Computed values

CsZnVP6O18 [P1] | r2SCAN+U | conduction-band effective mass: 31.00 m_0
La3NbO7 [Cmcm] | r2SCAN meta-GGA | conduction-band effective mass: 2.00 m_0
alpha-lithium ferrite | r2SCAN+U | conduction-band effective mass: 3.00 m_0
C12H21ClN2O [P-1] | r2SCAN+rVV10 | conduction-band effective mass: 14.00 m_0
Cs4CaHg3F12 [Im-3m] | r2SCAN meta-GGA | conduction-band effective mass: 0.54 m_0
K2SeS2 [Cmc2_1] | r2SCAN+rVV10 | conduction-band effective mass: 0.58 m_0
Cs4RbCuO2Se [P4/mmm] | r2SCAN+rVV10 | conduction-band effective mass: 0.64 m_0
RbSnPO4 [P2_1/m] | r2SCAN meta-GGA | conduction-band effective mass: 1.00 m_0
BaLa2Fe2O7 [I4/mmm] | r2SCAN+U | conduction-band effective mass: 18.00 m_0
Fr2NaIrF6 [Fm-3m] | r2SCAN meta-GGA | conduction-band effective mass: 2.00 m_0
Cu2CoFe3(PO4)6 [R3] | r2SCAN+U | conduction-band effective mass: 4.70 m_0
Cu2Mn3Sn(PO4)6 [P1] | r2SCAN+U | conduction-band effective mass: 6.80 m_0
TlF5 [Cm] | r2SCAN+rVV10 | conduction-band effective mass: 0.99 m_0
C11H15Cl2NO2 [P2_1] | r2SCAN+rVV10 | conduction-band effective mass: 7.20 m_0
Mn2VCl6 [C2/m] | r2SCAN+U+rVV10 | conduction-band effective mass: 2.30 m_0
LiBaMoN3 [Cmcm] | r2SCAN meta-GGA | conduction-band effective mass: 0.42 m_0
Rb2YCu3F12 [C2] | r2SCAN meta-GGA | conduction-band effective mass: 18.00 m_0
Rb3Ce3HfS8 [R-3m] | r2SCAN+rVV10 | conduction-band effective mass: 0.82 m_0
Na6MnBr6Cl2 [Fm-3m] | r2SCAN+U+rVV10 | conduction-band effective mass: 3.90 m_0
FrCrV2O7 [P2/c] | r2SCAN+U | conduction-band effective mass: 7.50 m_0
Ca4SiN4 [P2_1/c] | r2SCAN meta-GGA | conduction-band effective mass: 0.57 m_0
Ti2I3Br [Pmn21] | r2SCAN+U+rVV10 | conduction-band effective mass: 4.50 m_0
Ra(AsF6)2 [P1] | r2SCAN+rVV10 | conduction-band effective mass: 0.89 m_0
BaSF [C2/m] | r2SCAN meta-GGA | conduction-band effective mass: 2.20 m_0
KPbPtBr6 [P1] | r2SCAN+rVV10 | conduction-band effective mass: 1.20 m_0
Na4IrSbO6 [C2] | r2SCAN meta-GGA | conduction-band effective mass: 0.50 m_0
Cs3DyY2S6 [C2/m] | r2SCAN+rVV10 | conduction-band effective mass: 0.48 m_0
KSbOSe [Cc] | r2SCAN+rVV10 | conduction-band effective mass: 0.61 m_0
Ba2LuInSe5 [Cmc2_1] | r2SCAN+rVV10 | conduction-band effective mass: 0.27 m_0
PZT 50/50 [I4mm] | r2SCAN meta-GGA | conduction-band effective mass: 1.00 m_0
Zn2Br3Cl [Pmm2] | r2SCAN+rVV10 | conduction-band effective mass: 0.32 m_0
Rb2K2ZnP2 [R-3m] | r2SCAN+rVV10 | conduction-band effective mass: 0.30 m_0